cubic lanthanum sesquioxide (Ia-3), Ar interstitial
functional: DD-RSH-CAM
shortest Ar–O bond length, q = 0: 2.76 Å
shortest Ar–O bond length, q = -1: 2.74 Å